Calculations on GaN(10-10) with 2.0 × 10¹⁴ OH cm⁻² replaced by Br, starting from one OH per top Ga and one H per top N (0.99 nm² slab cell) with r²SCAN+rVV10 yield a mean Bader charge (added Br bonded to 1 Ga) of -0.56 e and a mean Br-Ga bond length (added Br bonded to 1 Ga) of 2.339 Å. Calculations on an O atom (bonded to 1 In and 3 Zn; 2.86 Å from the defect) at an O vacancy holding one H (charge +1; as H on metal; the missing O was bonded to 1 In and 3 Zn; nearest metals Zn at 1.8 Å, Zn at 1.8 Å, Zn at 2.0 Å, In at 2.4 Å and Ga at 3.6 Å) in amorphous oxide with a metal composition of In:Ga:Zn = 1:1:4 with LAK on r²SCAN geometries (remark: such values missed their lab check; a learned potential made the glass) yield a quadrupole coupling C_Q of ¹⁷O of -1.88 MHz. Calculations on phosphorus trapped by the hafnium vacancy in HfN in No. 225 (P adjacent to 1 N, relative to the defect-free crystal and gas-phase P2, pure Hf as reservoir for the removed Hf) with RPBE on rescaled r²SCAN geometries (remark: not checked against measurements) yield a solution energy (without zero-point energy) of 4.08 eV and a solution energy (with zero-point energy from r2SCAN) of 4.13 eV. With r²SCAN, we obtain for substitutional C on the O site adjacent to substitutional Si on the Zr site in monoclinic ZrO2 in No. 14 (charge +3, at a 3-fold site of O, C1 symmetry, local vibrational mode: the 3rd highest of 3) (remark: may lie within the host's longitudinal optical band) a share of the mode's kinetic energy (on the defect's Si) of 0.29, a share of the mode's kinetic energy (on an O 1.71 Å from the defect's Si) of 0.23, a share of the mode's kinetic energy (on an O 1.38 Å from the defect's C) of 0.08, a share of the mode's kinetic energy (on the defect's C) of 0.07 and a share of the mode's kinetic energy (on an O 1.33 Å from the defect's C) of 0.07.